Simulation summary

A neutral As-site vacancy in Ca5As4P4 (space group C2/m) (vs. pure elements, 26 atoms/cell) was studied in DFT-PBEsol, where its formation energy E_f equals 1.7 eV.

Within PET-OMat-S (machine-learned potential), a neutral As interstitial in In5GaP4As2 (space group P3m1) (36-atom cell, from the pure elements) is found to have a formation energy E_f of 2.0 eV.

A neutral Se-site vacancy (next to 2 Mo and 1 Sn) in SnMoSe4 (tin molybdenum selenide) (space group Cm) (vs. pure elements, 36 atoms/cell) was studied in r2SCAN+rVV10, where its formation energy E_f equals 1.5 eV.

Within r2SCAN+D3(BJ), a neutral Se-on-Pt antisite (site 3 of 4) in Pt4TiSe8Te2 (space group P3m1) (vs. pure elements, 45 atoms/cell) is found to have a formation energy E_f of 2.0 eV.

Within DFT-r2SCAN, a neutral Mg-site vacancy in MgRbBO3 (space group P213) (vs. pure elements, 24 atoms/cell) is found to have a formation energy E_f of 9.1 eV.

Within MACE-MPA-0 (machine-learned potential), a neutral interstitial H atom in ordered La3SnTe1.5S0.5 (space group P-1) (vs. pure elements, 36 atoms/cell) is found to have a formation energy E_f of -0.3 eV.

Within DFT-r2SCAN, a neutral Sb-site vacancy (next to 4 In) in Al2InAs2Sb (space group P3m1) (vs. pure elements, 48 atoms/cell) (remark: doubtful) is found to have a formation energy E_f of 0.9 eV.

Within DFT-HSE06, a neutral Hg-site vacancy (site 2 of 2) in ordered Cd0.25Hg0.75S0.5Te0.5 (space group Amm2) (vs. pure elements, 32 atoms/cell) (remark: doubtful: it includes the strain energy of another functional's geometry) is found to have a formation energy E_f of 2.0 eV.

A neutral La-on-Y antisite (site 3 of 3) in LaY5As6 (lanthanum yttrium arsenide) (space group C2/m) (vs. pure elements, 36 atoms/cell) was studied in PET-OMat-S (machine-learned potential), where its formation energy E_f equals 0.2 eV.

Within DFT-HSE06, a neutral O interstitial in La2CuSi (space group R3m) (32-atom cell, from the pure elements) (remark: doubtful: it includes the strain energy of another functional's geometry) is found to have a formation energy E_f of -5.9 eV.

A neutral Pd vacancy (site 4 of 4) in La2ZrPd9 (space group P4/mmm) (24-atom cell, from the pure elements) was studied in vdW-DF-cx (remark: doubtful: it includes the strain energy of another functional's geometry), where its formation energy E_f equals 2.1 eV.

Neutral interstitial Al in La-Ru-Pd-Al compound LaRuPd2Al4 (space group R-3m) (vs. pure elements, 32 atoms/cell) was studied in DFT-HSE06 (remark: doubtful: it includes the strain energy of another functional's geometry), where its formation energy E_f equals 0.8 eV.

A neutral vanadium-site vacancy in TiVInC (titanium vanadium indium carbide) (space group P-3m1) (vs. pure elements, 32 atoms/cell) was studied in DFT-PBEsol, where its formation energy E_f equals 3.3 eV.

A neutral interstitial Li atom in NbWV2S8 (niobium tungsten vanadium sulfide) (space group P3m1) (vs. pure elements, 36 atoms/cell) was studied in HSE06+D3(BJ) (remark: doubtful: it includes the strain energy of another functional's geometry), where its formation energy E_f equals -2.6 eV.

A neutral vanadium-site vacancy (site 3 of 3) in V5Ga2C3 (vanadium gallium carbide) (space group R-3m) (vs. pure elements, 40 atoms/cell) was studied in r2SCAN+SOC (remark: doubtful: it includes the strain energy of another functional's geometry), where its formation energy E_f equals 3.0 eV.

A neutral Sn-on-Ta antisite (site 2 of 2) in Ta-Sn compound Ta3Sn (space group P4/mmm) (tantalum-rich, 32 atoms/cell) was studied in DFT-HSE06 (remark: doubtful: it includes the strain energy of another functional's geometry), where its formation energy E_f equals 1.1 eV.